Simulation summary

Calculations on Cd2Ge2PAs3 in C2 with r2SCAN yield an effective mass of electrons of 0.03 m0.